First-principles data

r²SCAN predicts that the (100) surface of LaIrSi3 [I4mm] (6.4 Å film) has a work function of 4.03 eV.
r²SCAN predicts that a neutral Ge vacancy (next to 1 Pb and 3 Si) in PbSiGe2 [Pmn21] (32-atom cell, from the pure elements) has a formation energy of 1.73 eV.
HSE06@PBE gives the (110) face of orthorhombic BC2N [P2221, #17] (12.8 Å thick film) (remark: doubtful: the step to a band edge, which was taken from another method's bands, may not hold here) an ionization energy of 6.06 eV.
SevenNet-l3i5 (machine-learned potential) predicts that the (0001) surface of hexagonal La2O3 [P-3m1] (12.1 Å film) has a surface energy of 0.63 J/m².
GGA-PBEsol predicts that Sr4Te3Se [Pm-3m] has a transverse speed of sound in a polycrystal of 2.183 km/s and an elastic Debye temperature of 221.1 K.
r2SCAN+D3(BJ) gives the (11-20) surface of Ga2AlAs3 [P3m1] (4.0 Å film) a calculated smallest direct gap of 2.141 eV.
GGA-PBE predicts that L12 Ir3Ta has a density of states within about 0.2 eV of the Fermi level of 0.372 states/eV per atom and a mean Fermi velocity of 5.932 10⁵ m/s.
LDA predicts that the (10-10) surface of NiAs-type SnCu [P63/mmc] (7.1 Å film) has a density of states within about 0.2 eV of the Fermi level of 0.517 states/eV per atom.